Calculated properties

Crystal & Space group & Functional & Result \\
\hline
NiSiO3 & C2/c & r2SCAN+U & largest atomic moment 1.73 μB; magnetisation 0.00 T; lead of parallel spins over the best other order -1 meV per magnetic atom \\
Tl3SiTe3 & P-1 & HSE06 & computed band gap 1.44 eV \\